Task: estimate the HISS result for interstitial O near the Si(111)/SiO2 interface (0.7 Å into the Si from interface 2, bonded to 2 Si at charge 0, bonded to 2 Si at charge -2) (remark: one site in one model; shallow levels aren't counted; the defect moves or rebonds away from this site).
Answer: defect charge stable across the Si bandgap 0.00 e

Q: What does HSE06 hybrid DFT give for a Si dangling bond (backed by three Si, a centre of the Pb family) with added SH near the interface of Si4O5N2 on (001)-oriented Si (in the silicon, 0.9 Å away from interface 1) (remark: one site in one model; shallow levels aren't counted; a lower structure may be missing)?
A: The defect charge stable across the Si bandgap is 0.00 e.

Q: What does HSE06 hybrid DFT give for an O vacancy near the interface of HfO2/SiO2 on Si(001) (model 2) (2.0 Å deep in a-HfO2, measured from interface 3, the 2nd SiO2/HfO2 interface, 3-fold Hf-coordinated site) (remark: one site in one model; shallow levels aren't counted; the defect moves or rebonds away from this site; a lower structure may be missing)?
A: The defect charge stable across the Si bandgap is 2 e.